Task: estimate the DFT (r2SCAN) result for Cu substituting for Zn (site 2 of 5) in HgZn5SeTe5 in P3m1 (1 in 15) (remark: doubtful: the moment doesn't fit the electron count, so bands are partly filled on this k-mesh).
Answer: cell spin magnetic moment 0.551 μB and maximum local spin moment 0.070 μB

Q: What does DFT-LDA give for a N-on-S substitution (next to 2 Zn) in orthorhombic Cd<sub>2</sub>MgO<sub>2</sub>S<sub>2</sub>Zn in Amm2 (on 1 of 8 sublattice sites) (remark: doubtful: the moment doesn't fit the electron count, so bands are partly filled on this k-mesh)?
A: The cell spin magnetic moment is 0.718 μB and the maximum local spin moment is 0.308 μB.

Q: What does DFT (PBE) give for a N-on-O substitution (site 4 of 4) in monoclinic Mg<sub>4</sub>O<sub>7</sub>Zn<sub>3</sub> in C2/m (on 1 of 21 sublattice sites)?
A: The cell spin magnetic moment is 1 μB and the maximum local spin moment is 0.314 μB.

Q: What does DFT (PBEsol) give for a Pb-on-Ga substitution in rhombohedral GaInS<sub>3</sub> in R3c (on 1 of 8 sublattice sites) (remark: doubtful)?
A: The cell spin magnetic moment is 0.236 μB and the maximum local spin moment is 0.027 μB.

Task: estimate the DFT (PBE) result for a neutral Si vacancy (site 2 of 2) in Sn3GeSi2N8 in Pm (28-atom cell) (remark: doubtful).
Answer: cell spin magnetic moment 4 μB and maximum local spin moment 0.621 μB

Task: estimate the DFT (PBEsol) result for a Hg-on-Al substitution in tetragonal AlInLi<sub>2</sub>Se<sub>4</sub> in I-4 (on 1 of 4 sublattice sites) (remark: doubtful).
Answer: cell spin magnetic moment 0.384 μB and maximum local spin moment 0.034 μB

Q: What does DFT-LDA give for a Ti-on-Ga substitution (site 1 of 2) in trigonal Ga<sub>2</sub>InP<sub>3</sub> in P3m1 (on 1 of 8 sublattice sites) (remark: doubtful)?
A: The cell spin magnetic moment is 1 μB and the maximum local spin moment is 0.586 μB.

Q: What does r2SCAN+D3(BJ)-ATM give for a neutral N interstitial in SnGe3Si2N8 in Pm (28-atom cell)?
A: The cell spin magnetic moment is 1 μB and the maximum local spin moment is 0.268 μB.

Task: estimate the WC result for a neutral missing Sn atom (4-fold site) in spinel tritin tetranitride (simulation box of 28 atoms).
Answer: cell spin magnetic moment 4 μB and maximum local spin moment 0.763 μB

Task: estimate the PBEsol+D3 result for a neutral N vacancy (next to 1 Al and 3 Ga) in AlGa2N3 in Imm2 (30-atom cell).
Answer: cell spin magnetic moment 0.998 μB and maximum local spin moment 0.237 μB

Task: estimate the DFT (PBEsol) result for aluminum incorporated on the silicon sublattice in tetragonal cerium palladium silicide (CePd2Si2) in I4/mmm (under -1.6% of biaxial strain in the (001) plane, 1 in 10) (remark: doubtful).
Answer: cell spin magnetic moment 1.058 μB

Q: What does DFT (PBE) give for Pt substituting for Li in Li2PNO6 in R32 (7.14% Pt)?
A: The cell spin magnetic moment is 1 μB and the maximum local spin moment is 0.712 μB.

Q: What does DFT (r2SCAN) give for a neutral As vacancy in InAlAsP in Pmm2 (32-atom cell) (remark: doubtful)?
A: The cell spin magnetic moment is 1 μB.

Task: estimate the DFT (PBE) result for a neutral missing Ga atom (site 1 of 3) in trigonal AlGa<sub>3</sub>In<sub>2</sub>N<sub>6</sub> in P3m1 (simulation box of 36 atoms) (remark: doubtful: the moment doesn't fit the electron count, so bands are partly filled on this k-mesh).
Answer: cell spin magnetic moment 2.75 μB and maximum local spin moment 0.531 μB

Q: What does DFT-LDA give for a B-on-C substitution (next to 4 Si) in tetragonal C<sub>2</sub>GeSi in P-4m2 (on 1 of 16 sublattice sites) (remark: doubtful)?
A: The cell spin magnetic moment is 0.000 μB and the maximum local spin moment is 0.000 μB.

Task: estimate the DFT (PBEsol) result for a neutral H interstitial in cubic tungstic oxide (simulation box of 32 atoms).
Answer: cell spin magnetic moment 0.970 μB and maximum local spin moment 0.355 μB

Q: What does DFT (r2SCAN) give for a neutral missing Sc atom (site 2 of 3) in trigonal InN<sub>2</sub>Sc in P3m1 (simulation box of 36 atoms) (remark: doubtful: the moment doesn't fit the electron count, so bands are partly filled on this k-mesh)?
A: The cell spin magnetic moment is 2.132 μB and the maximum local spin moment is 0.250 μB.

Task: estimate the PBE+D3(BJ) result for O substituting for N in B2PN in P-4m2 (1 in 8) (remark: doubtful).
Answer: cell spin magnetic moment 0.113 μB and maximum local spin moment 0.029 μB

Q: What does PBE+D3(BJ) give for a Zn-on-Ga substitution (site 3 of 3) in trigonal Ga<sub>3</sub>InSe<sub>4</sub> in P3m1 (on 1 of 12 sublattice sites) (remark: doubtful: the moment doesn't fit the electron count, so bands are partly filled on this k-mesh)?
A: The cell spin magnetic moment is 0.554 μB and the maximum local spin moment is 0.023 μB.

Q: What does PBE+D3(BJ) give for an As-on-O substitution (site 2 of 2) in hexagonal silicon(IV) oxide in P6<sub>3</sub>22 (on 1 of 24 sublattice sites)?
A: The cell spin magnetic moment is 1 μB and the maximum local spin moment is 0.389 μB.

Q: What does DFT (r2SCAN) give for In substituting for Hg (site 2 of 2) in Cd3Hg2ZnTe6 in P3m1 (25% In) (remark: doubtful)?
A: The cell spin magnetic moment is 0.200 μB and the maximum local spin moment is 0.052 μB.

Q: What does DFT (PBEsol) give for a P-on-S substitution in rhombohedral SSe<sub>3</sub>Sr<sub>4</sub> in R-3m (on 1 of 4 sublattice sites)?
A: The cell spin magnetic moment is 1 μB and the maximum local spin moment is 0.239 μB.

Task: estimate the PBEsol+D3(BJ) result for an In-on-Ge substitution (site 2 of 2) in orthorhombic Ge<sub>3</sub>O<sub>8</sub>Si in Cmmm (on 1 of 6 sublattice sites) (remark: doubtful).
Answer: cell spin magnetic moment 0.000 μB and maximum local spin moment 0.000 μB

Q: What does MS2 give for a neutral H interstitial in trigonal Ge<sub>5</sub>Si<sub>3</sub> in P3m1 (simulation box of 32 atoms) (remark: doubtful)?
A: The cell spin magnetic moment is 0.000 μB and the maximum local spin moment is 0.000 μB.